Calculations on Ge₅Si (space group P3m1, no. 156) ((0001)-plane biaxial strain: +1%) with Tersoff (force field) (remark: without LO-TO splitting) yield an ω_max(Γ) of 421 1/cm.
Calculations on Al₄Te₂SeS (space group P3m1, no. 156) ((0001)-plane biaxial strain: -0.8%) with PBE+D3(BJ) (remark: without LO-TO splitting) yield an ω_max(Γ) of 459 1/cm.
With rSCAN, we obtain for Co3Pt2Ni3 (space group P-4m2) (-0.8% biaxial strain in the (001) plane) (remark: doubtful) a strain-induced change in total energy of 1.496 meV per atom and an average of the two in-plane principal stresses (tension taken as positive) of -2.280 GPa.
Calculations on alpha-GeTe (space group R3m) (at 1.5 GPa) with PBEsol yield a calculated electronic band gap of 0.3 eV. Experimentally, GeTe (R3m) at ambient pressure has an optical gap of 0.8 eV (crystalline, approximate absorption edge, probably Burstein-shifted above the true gap).
Calculations on WNbSSe₃ (space group P3m1, no. 156) ((0001)-plane biaxial strain: +1%) with r2SCAN yield an electronic DOS in a window of about ±0.2 eV centered on the Fermi energy of 0.479 states/eV per atom.
With GFN1-xTB (tight binding), we obtain for ordered Sn₀.₁₂₅Si₀.₈₇₅C (space group Cm, no. 8) ((001) biaxial strain, ε∥ = +1%, ε⊥ = 0) a calculated smallest direct gap of 2.108 eV.
With r2SCAN, we obtain for NbV₂N₃ (space group P6̄, no. 174) ((0001)-plane biaxial strain: +1.5%) a volume of 10 Å³ per atom.
With PET-OMat-S (machine-learned potential), we obtain for InCu₂Sb (space group P4/mmm, no. 123) a C11 of 69.69 GPa, a C12 of 67.19 GPa, a C13 of 64.60 GPa, a C33 of 84.48 GPa and a C44 of -6.91 GPa.
Calculations on an ultrathin sheet of CdBr₂ with PBE yield an E_vac − E_CBM of 4.1 eV.
Calculations on Ti₂PbBaO₆ (space group Pmm2, no. 25) ((010)-plane biaxial strain: -1.6%) with HSE06 yield a calculated smallest direct gap of 3.360 eV.
With PBE, we obtain for Ba2AgSb (space group Fm-3m) (+3.38% shear strain between [110] and [001]) a mean NN distance of 3.563 Å, a shortest Sb–neighbor distance in the first coordination shell of 3.576 Å and a d_max from Sb to its first coordination shell of 3.674 Å.
With MACE-MPA-0 (machine-learned potential), we obtain for CuSrSb (space group P6₃/mmc, no. 194) a formation enthalpy of -0.7 eV/atom.
With PBE, we obtain for an ultrathin sheet of ordered GeS₀.₅Se₁.₅ an electronic DOS in a window of about ±0.2 eV centered on the Fermi energy of 0.225 states/eV per atom.
Calculations on anatase-type SnO₂ with PBEsol yield a formation enthalpy of -1.7 eV/atom. As measured, SnO2 (cassiterite, P42/mnm) has a formation enthalpy of -581 kJ/mol (298 K).
With PBE, we obtain for ordered NiSi₀.₂₅Ge₀.₇₅ (space group Pm, no. 6) ((010) biaxial strain, ε∥ = +3%, ε⊥ = 0) an electronic DOS in a window of about ±0.2 eV centered on the Fermi energy of 0.363 states/eV per atom and an average of the two in-plane principal stresses (tension taken as positive) of 7.711 GPa.
Calculations on ordered In₀.₂₅Ga₀.₇₅Sb (space group P4̄3m, no. 215) ((111)-plane biaxial strain: -2.25%) with MACE-MPA-0 (machine-learned potential) yield a strain-induced change in total energy of 10.43 meV per atom and an average of the two in-plane principal stresses (tension taken as positive) of -2.428 GPa.
Calculations on wurtzite SiC ((0001) biaxial strain, ε∥ = +3%, ε⊥ = 0) with PBE+D3(BJ) yield a mean high-frequency relative permittivity of 7.247. As measured, unstrained SiC (2H, P63mc) has an electronic permittivity of 6.84 (along c).
With MACE-MPA-0 (machine-learned potential), we obtain for TiZr₄HfN₆ (space group Pm, no. 6) a volume of 12 Å³ per atom.
Calculations on Al₂In₂YN₅ (space group Cm, no. 8) (ε_[010] = +2%, uniaxial) with PBE yield a strain-induced change in total energy of 2.866 meV per atom and a uniaxial stress (tension positive) of 3.325 GPa.
Calculations on SnCuAg (space group I4mm, no. 107) (at a pressure of 4 GPa) with PBE yield an electronic DOS in a window of about ±0.2 eV centered on the Fermi energy of 0.277 states/eV per atom and a mean carrier speed at the Fermi energy of 10.59 10⁵ m/s.
Calculations on SnHfPb₂O₆ (space group Pmm2, no. 25) ((001)-plane biaxial strain: +2.4%) with HSE06@PBE yield a calculated electronic band gap of 3.5 eV.
Calculations on TlCuLi₂As₂ (space group R3m, no. 160) (at a pressure of 10 GPa) with PBEsol yield a volume of 16 Å³ per atom.
Calculations on Hg₃S₂Se (space group C2, no. 5) with PBE+D3 yield a hole effective mass mh* harmonically averaged over directions of 1.223 m0, a Voigt–Reuss–Hill shear modulus of 13.22 GPa, a Young's modulus (Voigt–Reuss–Hill average) of 33.06 GPa, a Poisson's ratio (Voigt–Reuss–Hill average) of 0.251 and a polycrystalline P-wave velocity of 2.187 km s⁻¹.
With PBEsol, we obtain for B2 NiMn (space group Pm-3m) a lattice parameter a of 2.871 Å, a density of 7.978 g/cm^3, a mean NN distance of 2.486 Å, a shortest Mn–neighbor distance in the first coordination shell of 2.486 Å and a d_max from Mn to its first coordination shell of 2.486 Å. Experimentally, it has a = 2.97 Å (β, cubic, powder, precipitate isolated from aged Fe-Ni-Mn martensite, X-ray diffraction).
Calculations on HfSi2C2Sn (space group Imm2) (on the lattice of GeSi2C2Sn) with r2SCAN+rVV10 yield an electronic DOS in a window of about ±0.2 eV centered on the Fermi energy of 0.206 states/eV per atom.
With LDA, we obtain for Zr₂CN (space group Pnnm, no. 58) (remark: doubtful: it includes the strain energy of another functional's geometry) a configurational energy (Pm ordering taken as zero) of 6.863 meV per atom.
With PBE, we obtain for Cu₂Pt (space group C2/m, no. 12) a formation enthalpy of -0.1 eV/atom.
Calculations on ordered MoS₀.₂₅Se₁.₇₅ (space group Pm, no. 6) (ε_[100] = -2%, uniaxial) with vdW-DF-cx yield a calculated smallest direct gap of 1.260 eV.
With PBE, we obtain for Mg₃SeTe₂ (space group P6₃mc, no. 186) a volume of 32 Å³ per atom.
With LDA, we obtain for Ge4SSe3 (space group Pm) (-1% uniaxial strain along [100]) a calculated smallest direct gap of 0.861 eV.
With PET-OMat-S (machine-learned potential), we obtain for ordered GaP₀.₈₇₅Sb₀.₁₂₅ (space group Cm, no. 8) a formation enthalpy of -0.3 eV/atom.
Calculations on Al with LDA+SOC yield an electronic DOS in a window of about ±0.2 eV centered on the Fermi energy of 0.395 states/eV per atom and a mean carrier speed at the Fermi energy of 15.11 10⁵ m/s.